Simulation summary

Formula; Space group; Case; Functional; Remark; Result
BiNb3NiO13Pb3; Cc; temperature: 300; r2SCAN meta-GGA; without scattering by spins; "lattice thermal conductivity in its best direction at 300 K by the Boltzmann equation in r2SCAN 1.00 W/(m K); mean lattice thermal conductivity with one isotope of each element at 300 K by the Boltzmann equation in r2SCAN 0.91 W/(m K); lattice thermal conductivity along a at 300 K by the Boltzmann equation in r2SCAN 0.86 W/(m K); lattice thermal conductivity along b at 300 K by the Boltzmann equation in r2SCAN 0.92 W/(m K); lattice thermal conductivity along c at 300 K by the Boltzmann equation in r2SCAN 0.91 W/(m K)"
AlIn4LiS8; F-43m; -; HSE06 hybrid DFT; -; calculated least direct gap 2.15 eV
Ni2O4Si (100); Fd-3m; -; r2SCAN+U; -; surface energy 1.62 J/m²
NbO5V; P4; -; r2SCAN+rVV10; -; net moment 0.00 μB per atom
CuO2Zn; P42/mmc; -; r2SCAN+U; -; net moment 0.00 μB per atom
LaFe3IrSb12; R-3; -; r2SCAN meta-GGA; -; volume 22.8 Å³ per atom
As2Ba2Cd; Pm; -; r2SCAN meta-GGA; -; calculated band gap 0.46 eV
S2Se2VW2; P-1; -; r2SCAN+rVV10; -; volume 17.7 Å³ per atom